* step in which adsorbed Al(C₂H₅)₂ and adsorbed IrF₆ react to give adsorbed Al(C₂H₅)₂F and adsorbed IrF₅ on Al/Ir-terminated IrAl(110): r²SCAN+rVV10//rev-vdW-DF2 (remark: this method puts whole depositions too far uphill; the surface itself rearranges) reaction energy for separately adsorbed reactants and products -2.92 eV
* the reaction CH2C(CH)O* + O* → CH2C(C)O* + OH* on Ru(0001): optB88-vdW//rev-vdW-DF2 (remark: not checked against measurements) reaction energy for separately adsorbed reactants and products 0.47 eV
* clean (001) surface of silicon with 2×1 periodicity, reaction GaCl3(g) → GaCl2* + Cl* (dissociative adsorption; the two halves go to the two atoms of one dimer) at whichever two nearby dimer atoms give the lowest path (bare Si and bare Si), 2.36 nm² cell: RPBE//r²SCAN+rVV10 (remark: not checked against measurements) energy of the product relative to the separated reactants -2.03 eV
* the reaction SiH3I* → SiH3* + I* on Si-terminated TaSi2(10-12): rev-vdW-DF2 (remark: not checked against measurements; the surface itself rearranges) reaction energy for separately adsorbed reactants and products -1.47 eV